RuLiF6 (No. 148) / r2SCAN / formation energy from the elements: -2.34 eV per atom
NiMn(PO4)F (C2/c) / PBE+U / formation energy from the elements: -2.30 eV per atom
Ta2Si (No. 140) / PBE / modulus of rigidity: 113 GPa / Young's modulus (Y): 288 GPa
IrMgSb (No. 216) / r2SCAN / bulk modulus K: 122 GPa
La2GeBr2 (No. 166) / rev-vdW-DF2 / magnetization M: 0.00 μB/atom
AlCo3 (No. 225) / r2SCAN / calculated band gap: 0.00 eV
α″-Fe8N, double counting: fixed, kelvin: 600 / PBEsol+DMFT at 600 K with a fixed double counting, paramagnetic / DMFT gap in the paramagnetic phase: 0.0 eV / largest PM-state long-lived site magnetic moment along one axis calculated with DMFT: 2.4 μB / largest instantaneous local magnetic moment along one axis from DMFT: 2.72 μB
Na2PtAs2 (Cmcm) / HSE06 / calculated band gap: 0.00 eV
Ir2ThP2 (No. 152) / r2SCAN / formation energy from the elements: -1.02 eV per atom
EuLi2GeO4 (No. 121) / r2SCAN+U, with Eu²⁺ and U = 5 eV / energy position of the first unoccupied 4f state from r²SCAN+U: 13.3 eV / highest filled 4f level in r2SCAN+U: 2.7 eV
TiMg2H6 (No. 139) / r2SCAN / max. atomic moment: 0.53 μB / magnetization: 0.00 T / absolute value of the spin polarization at EF: 0.0 % / energy advantage of parallel spin alignment over the best alternative arrangement: -94.7 meV per magnetic atom
TcCrF7 (No. 65) / r2SCAN+U / calculated band gap: 2.04 eV
CuLaO2Br (No. 63) / r2SCAN+rVV10 / formation energy from the elements: -2.24 eV per atom
NaCrSe (P4/nmm) / r2SCAN / formation energy from the elements: -0.73 eV per atom
NiO(OH) (R-3m) / r2SCAN / max. atomic moment: 1.33 μB / magnetization: 0.35 T / absolute value of the spin polarization at EF: 100 % / energy advantage of parallel spin alignment over the best alternative arrangement: 9 meV per magnetic atom
ReV (No. 221) / PBE / ρ: 14.08 g/cm^3 / decomposition energy ΔEd (compound minus competing phases): -175 meV/atom / cohesive energy (E_coh): 6.97 eV per atom / density of states at the Fermi level: 0.51 per eV per atom